First-principles data

monoclinic ZrO2(-111) hydroxylated to 4.5 bridged OH groups/nm², surface Zr atom (bonded to 6 O; 1.8 Å below the adsorbate-free surface's top heavy atom) beside reacted HfCp(NMe2)3 (turned into C11H24HfN3 (with H from the slab, on O)), θ = 0.75 nm⁻² by HSE06 ΔSCF on r2SCAN+rVV10 geometries (remark: its lab check passed, but had no case like this; its calibration, in a metal, may not carry over; other products may be lower; less sure, as electrons probably drifted into a level that the hole pulls down; less sure for a transition metal in a compound) => Zr 3d5/2 binding energy (referenced to the vacuum level of the adsorbate-free surface, calibrated to one measured line) 186.19 eV